First-principles data

- Zr4AlC2Sb (space group #187), neutral zirconium on the antimony site (Zr_{Sb}), supercell size: 32 atoms, reference: pure elements: optB88-vdW (remark: doubtful: it includes the strain energy of another functional's geometry) energy of formation 1.40 eV
- Cs2SiH6 (space group #225), neutral cesium vacancy defect (Vac_{Cs}), supercell size: 36 atoms, reference: pure elements: vdW-DF (remark: doubtful: it includes the strain energy of another functional's geometry) energy of formation 4.13 eV
- BaCaLa (space group P4/nmm), neutral Ca-on-La antisite, 24-atom cell, from the pure elements: PET-OMAD-S (machine-learned potential) (remark: doubtful: it relaxed to a cell whose proportions differ from the given one's by over 8%) energy of formation 0.21 eV
- K3NaZn2Sn2 (space group Pm), neutral K vacancy (site 2 of 3), 32-atom cell, from the pure elements: r²SCAN energy of formation 1.35 eV